Simulation summary

Q: What does r²SCAN give for F at an interstitial site (Fᵢ) in RuTi intermetallic [Pm3̄m] (ground-state configuration, F adjacent to 2 Ru and 4 Ti)?
A: The ħω_min of the three F normal modes (frozen host) is 15 meV, the ħω_2 of F in the frozen host (ω_1 ≤ ω_2 ≤ ω_3) is 15 meV and the highest of the three localised-mode energies of fluorine (frozen host) is 87 meV.

Task: estimate the RPBE result for Fᵢ migration in cobalt metal [P6₃/mmc] (ferromagnetic, highest transition state on the 3D diffusion path, F with 7 Co neighbors).
Answer: lower F vibrational frequency ħω normal to the jump path in a rigid host lattice 54 meV and higher F vibrational frequency ħω normal to the jump path in a rigid host lattice 55 meV

Task: estimate the r²SCAN result for F bound to the Zr vacancy in zirconium(IV) carbide [Fm3̄m] (5 Zr and 2 C around the F atom, C of the host moved out of lattice position).
Answer: ħω_min of the three F normal modes (frozen host) 31 meV, ħω_2 of F in the frozen host (ω_1 ≤ ω_2 ≤ ω_3) 32 meV and highest of the three localised-mode energies of fluorine (frozen host) 38 meV

Q: What does r²SCAN give for F bound to the V vacancy in divanadium nitride [P3̄1m] (F adjacent to 3 V and 1 N)?
A: The ħω_min of the three F normal modes (frozen host) is 28 meV, the ħω_2 of F in the frozen host (ω_1 ≤ ω_2 ≤ ω_3) is 33 meV and the highest of the three localised-mode energies of fluorine (frozen host) is 58 meV.